Calculated properties

Compound, Case, Method, Remark, Charge-transition level (+2/+1) above the valence band edge of bixbyite In2O3 [eV], Charge-transition level (+1/0) above the valence band edge of bixbyite In2O3 [eV]
V_O near the interface of an amorphous Al2O3 layer on bixbyite In2O3(001), "7.2 Å into the bixbyite In2O3 from interface 2, at a site bonded to 4 In", HISS, one site in one model; the same calculation in HSE06 missed its lab check, 3.47, 3.47